Simulation summary

(111) dicobalt phosphide surface [P-6]; r²SCAN; specific surface energy: 1.68 J m⁻²